First-principles data

crystal, system, theory, remark, result
bare monoclinic ZrO2(-111), "ordered monolayer of the alcohol C12H26O (R-OH → RO* + H*, R = dodecyl, H* on a surface anion)", optB88-vdW on rev-vdW-DF2 geometries, "this kind of calculation missed its lab check; at one density or more, protons moved, so the layer isn't quite the equation's product", packing density with the lowest energy per molecule (out of 2.25 and 4.51) 2.25 molecules/nm²
clean Mo(110), "ordered monolayer of the amine C12H27N (R-NH2 → RNH2*, R = dodecyl)", BEEF-vdW on rev-vdW-DF2 geometries, this kind of calculation missed its lab check, "packing density with the lowest energy per molecule (out of 3.58, 4.09 and 4.77) 3.58 molecules/nm²"
clean Au(111), "ordered monolayer of the phosphonic acid C6H7O3P (R-PO(OH)2 → RPO3H* + ½ H2, R = phenyl)", BEEF-vdW on rev-vdW-DF2 geometries, this kind of calculation missed its lab check; without the herringbone reconstruction, "packing density with the lowest energy per molecule (out of 3.43, 3.92 and 4.58) 3.43 molecules/nm²"
clean TiO2 anatase (101), "ordered monolayer of the phosphonic acid C18H39O3P (R-PO(OH)2 → RPO3H* + H*, R = octadecyl, H* on a surface anion)", r²SCAN+rVV10 on rev-vdW-DF2 geometries, "this kind of calculation missed its lab check; at one density or more, protons moved, so the layer isn't quite the equation's product", "packing density with the lowest energy per molecule (out of 2.58, 3.45 and 5.17) 2.58 molecules/nm²"
β-Si3N4(0001) with surface densities of 6.0 nm⁻² for OH and 6.0 nm⁻² for NH, "ordered monolayer of the silanetriol C2H8O3Si (O-H* + R-Si(OH)3 → O-Si(OH)2R* + H2O, R = ethyl)", optB88-vdW on rev-vdW-DF2 geometries, this kind of calculation missed its lab check; the silanes aren't cross-linked, packing density with the lowest energy per molecule (out of 2 and 4) 2.00 molecules/nm²
clean Cu(111), "ordered monolayer of the phosphonic acid C12H27O3P (R-PO(OH)2 → RPO3* + H2, R = dodecyl)", optB88-vdW on rev-vdW-DF2 geometries, "this kind of calculation missed its lab check; at one density or more, includes a rearrangement of the surface; at one density or more, without spin, though the layer may be magnetic", "packing density with the lowest energy per molecule (out of 3.64, 4.55 and 5.21) 4.55 molecules/nm²"
clean Ir(111), "ordered monolayer of the phosphonic acid C8H19O3P (R-PO(OH)2 → RPO3H* + ½ H2, R = octyl)", r²SCAN+rVV10 on rev-vdW-DF2 geometries, this kind of calculation missed its lab check, "packing density with the lowest energy per molecule (out of 3.93, 4.49 and 5.24) 3.93 molecules/nm²"
"α-Al2O3 (surface orientation (0001), no adsorbates)", "ordered monolayer of the carboxylic acid C11H5F17O2 (R-COOH → RCOO* + H*, R = 1H,1H,2H,2H-perfluorodecyl, H* on a surface anion)", optB88-vdW on rev-vdW-DF2 geometries, "this kind of calculation missed its lab check; at one density or more, includes a rearrangement of the surface; at one density or more, a surface atom has sunk, which raises the work function, and another form may be as low", "packing density with the lowest energy per molecule (out of 2.04, 2.56 and 3.41) 2.04 molecules/nm²"